We ran r2SCAN on Li2Y2Co15 (P1) and found that its volume is 12.8 Å³/atom. We ran r2SCAN+U on Ra2WMoO6 (I4/mmm) and found that its volume is 14.3 Å³/atom.